{"compound": "MnFe₂Ni₂ (0001) surface", "space_group": "R3̄m, #166", "system": "12.0 Å film", "method": "DFT (LDA)", "density of states N(E) averaged over approximately EF ± 0.2 eV [states/eV per atom]": 1.335, "degree of spin polarisation around EF [%]": -27.05, "largest local spin magnetic moment μ_spin [μB]": 3.071}
{"compound": "HfTaC2", "space_group": "P4/nmm", "system": "(101) surface, 9.0 Å film", "method": "r2SCAN+SOC", "density of states N(E) averaged over approximately EF ± 0.2 eV [states/eV per atom]": 0.207}